Computed values

According to RPBE on r2SCAN+rVV10 geometries, one Al atom on free-standing single-layer h-BN with one missing B atom, under 2% biaxial tensile strain (remark: not checked against measurements; the saddle is unconfirmed; leaving the opening costs more) has an energy barrier for passing through the monolayer from the landing site of 0.01 eV. According to r2SCAN+rVV10, Pd adatom on a free-standing 1T-PtSe₂ monolayer with a nearest-neighbour Se divacancy across the layer, one vacancy in the top and one in the bottom face (remark: not checked against measurements; leaving the opening costs more) has an energy barrier for passing through the monolayer from the landing site of 1.84 eV. At the rev-vdW-DF2 on r2SCAN+rVV10 geometries level, one Mn atom on suspended graphene with a tetravacancy of one C and its three nearest neighbours, mono-H-terminated at all 6 rim atoms (remark: not checked against measurements; assumes that the spin changes freely) shows an energy barrier for passing through the monolayer from the landing site of 0.48 eV. At the RPBE on r2SCAN+rVV10 geometries level, isolated Zn atom on free-standing monolayer 1H-MoS₂ containing a tilt grain boundary of misorientation angle 21.8° made of 5- and 7-membered rings with Mo-Mo homoelemental bonds (remark: not checked against measurements; leaving the opening costs more) shows an energy barrier for passing through the monolayer from the landing site of 0.99 eV. At the r2SCAN+rVV10 level, one Ir atom on free-standing monolayer h-BN with a divacancy (remark: not checked against measurements; leaving the opening costs more) shows an energy barrier for passing through the monolayer from the landing site of 0.67 eV. According to rev-vdW-DF2 on r2SCAN+rVV10 geometries, single Ni atom on freestanding graphene with a divacancy reconstructed into three pentagons and three heptagons (remark: not checked against measurements) has an energy barrier for passing through the monolayer from the landing site of 2.45 eV. According to r2SCAN+rVV10, one Re atom on a perfect, vacancy-free 1H-WSe₂ ML sheet (freestanding) (remark: not checked against measurements; a trap on the path costs more to leave) has an energy barrier for passing through the monolayer from the landing site of 0.06 eV. At the RPBE on rev-vdW-DF2 geometries level, single Fe atom on suspended single-layer 1H-TaS₂ with one V_S in the top face (remark: not checked against measurements) shows an E_b(top→bottom) through the sheet, referenced to the landing site of 1.88 eV and a bottom-to-top penetration barrier (E_b) from the as-landed adsorbed state of 1.97 eV. At the r2SCAN+rVV10 level, free-standing h-BN monolayer with one hexagonal ring removed and its 6 rim atoms each terminated with one H, plus one Sn adatom (remark: not checked against measurements; assumes that the spin changes freely) shows an energy barrier for passing through the monolayer from the landing site of 1.10 eV. According to HSE06+rVV10 on r2SCAN+rVV10 geometries, an isolated Sc atom on suspended single-layer h-BN with a V_B defect whose 3 nearest-neighbour atoms are replaced by O (remark: not checked against measurements) has an energy barrier for passing through the monolayer from the landing site of 1.91 eV. According to rev-vdW-DF2, single Sn atom on suspended single-layer 1H-NbS₂ with one V_S in the top face (remark: not checked against measurements) has an E_b(top→bottom) through the sheet, referenced to the landing site of 4.15 eV and a bottom-to-top penetration barrier (E_b) from the as-landed adsorbed state of 4.07 eV. According to RPBE on r2SCAN+rVV10 geometries, a single Ru atom on unsupported pristine monolayer hexagonal BN at 4% equibiaxial tensile strain (remark: not checked against measurements) has an energy barrier for passing through the monolayer from the landing site of 4.59 eV. At the r2SCAN+rVV10 level, one Mo atom on free-standing monolayer 1H-MoS2 with Re in place of one Mo (remark: not checked against measurements; a trap on the path costs more to leave; assumes that the spin changes freely) shows an energy barrier for passing through the monolayer from the landing site of 1.62 eV. At the RPBE on r2SCAN+rVV10 geometries level, single Zn atom on freestanding monolayer h-BN with a tetravacancy (one B and its three nearest neighbours missing) (remark: not checked against measurements) shows an energy barrier for passing through the monolayer from the landing site of 2.49 eV. According to rev-vdW-DF2 on r2SCAN+rVV10 geometries, Pt (single atom) / free-standing pristine 1L GaSe (remark: not checked against measurements; a trap on the path costs more to leave) has an energy barrier for passing through the monolayer from the landing site of 0.48 eV. According to RPBE on r2SCAN+rVV10 geometries, one K atom on free-standing monolayer 1H-MoS2 with O in place of one S of the upper face (remark: not checked against measurements) has an E_b(top→bottom) through the sheet, referenced to the landing site of 10.42 eV and a bottom-to-top penetration barrier (E_b) from the as-landed adsorbed state of 10.06 eV. At the HSE06+rVV10 on r2SCAN+rVV10 geometries level, single Ca atom on a freestanding h-BN sheet, one layer thick, with a divacancy (remark: not checked against measurements; leaving the opening costs more) shows an energy barrier for passing through the monolayer from the landing site of 2.23 eV. According to HSE06+rVV10 on r2SCAN+rVV10 geometries, one indium atom on an unsupported 1H-WSe₂ monolayer with two neighbouring selenium vacancies on the upper side (remark: not checked against measurements) has an E_b(top→bottom) through the sheet, referenced to the landing site of 4.70 eV and a bottom-to-top penetration barrier (E_b) from the as-landed adsorbed state of 3.85 eV. According to rev-vdW-DF2 on r2SCAN+rVV10 geometries, one Al atom on free-standing monolayer 1H-WS2 with O in place of one S of the upper face (remark: not checked against measurements) has an E_b(top→bottom) through the sheet, referenced to the landing site of 4.96 eV and a bottom-to-top penetration barrier (E_b) from the as-landed adsorbed state of 4.34 eV. According to r2SCAN+rVV10, a lone Pd atom on free-standing graphene with a single C vacancy, strained by +4% biaxially (remark: not checked against measurements; the saddle is unconfirmed; leaving the opening costs more) has an energy barrier for passing through the monolayer from the landing site of 1.73 eV. According to HSE06+rVV10 on r2SCAN+rVV10 geometries, single Pd atom on suspended single-layer InSe with one V_Se in the top face (remark: not checked against measurements; a trap on the path costs more to leave; from below, a trap on the path costs more to leave) has an E_b(top→bottom) through the sheet, referenced to the landing site of 1.46 eV and a bottom-to-top penetration barrier (E_b) from the as-landed adsorbed state of 0.14 eV. At the rev-vdW-DF2 on r2SCAN+rVV10 geometries level, one W atom on free-standing pristine graphene (remark: not checked against measurements; assumes that the spin changes freely) shows an energy barrier for passing through the monolayer from the landing site of 5.02 eV. At the r2SCAN+rVV10 level, one Rh atom on free-standing pristine monolayer h-BN, at 6% biaxial tension (remark: not checked against measurements) shows an energy barrier for passing through the monolayer from the landing site of 3.28 eV. At the rev-vdW-DF2 on r2SCAN+rVV10 geometries level, Zr (single atom) / free-standing pristine 1L GaS (remark: not checked against measurements; the atom pulls one of the sheet's from its place; a trap on the path costs more to leave; assumes that the spin changes freely) shows an energy barrier for passing through the monolayer from the landing site of 0.88 eV. According to RPBE on r2SCAN+rVV10 geometries, one Cu atom on a free-standing trigonal-prismatic (1H) MoSe₂ monolayer lacking one Se atom in the upper face and the Se atom directly beneath it (remark: not checked against measurements) has an energy barrier for passing through the monolayer from the landing site of 2.36 eV. At the RPBE on r2SCAN+rVV10 geometries level, an isolated Co atom on suspended single-layer h-BN with a V_B defect whose 3 nearest-neighbour atoms are replaced by O (remark: not checked against measurements; assumes that the spin changes freely) shows an energy barrier for passing through the monolayer from the landing site of 1.45 eV. According to rev-vdW-DF2 on r2SCAN+rVV10 geometries, single Mn atom on a freestanding h-BN sheet, one layer thick, with a divacancy (remark: not checked against measurements; leaving the opening costs more) has an energy barrier for passing through the monolayer from the landing site of 0.08 eV. At the rev-vdW-DF2 on r2SCAN+rVV10 geometries level, one Mn atom on free-standing monolayer 1H-WSe2 with one W vacancy (remark: not checked against measurements; leaving the opening costs more; this method shows no barrier at that structure) shows an E_b(top→bottom) through the sheet, referenced to the landing site of -0.15 eV and a bottom-to-top penetration barrier (E_b) from the as-landed adsorbed state of -0.14 eV. At the HSE06+rVV10 on r2SCAN+rVV10 geometries level, lone Ru atom on a substrate-free pristine 1T-PtSe₂ single layer (remark: not checked against measurements; may not be converged; a trap on the path costs more to leave) shows an energy barrier for passing through the monolayer from the landing site of 0.63 eV. At the HSE06+rVV10 on r2SCAN+rVV10 geometries level, Mg adatom on a free-standing 1T-ZrS₂ monolayer with a nearest-neighbour S divacancy across the layer, one vacancy in the top and one in the bottom face (remark: not checked against measurements; the empty opening is metastable) shows an energy barrier for passing through the monolayer from the landing site of 1.37 eV. At the HSE06+rVV10 on r2SCAN+rVV10 geometries level, Pb adatom on a free-standing 1T-ZrS₂ monolayer with a nearest-neighbour S divacancy across the layer, one vacancy in the top and one in the bottom face (remark: not checked against measurements; may not be converged; the empty opening is metastable; assumes that the spin changes freely) shows an energy barrier for passing through the monolayer from the landing site of 0.75 eV. According to HSE06+rVV10 on r2SCAN+rVV10 geometries, isolated Ga atom on free-standing monolayer 1H-MoS₂ containing a tilt grain boundary of misorientation angle 21.8° made of 5- and 7-membered rings with S-S homoelemental bonds (remark: not checked against measurements; assumes that the spin changes freely) has an energy barrier for passing through the monolayer from the landing site of 1.33 eV.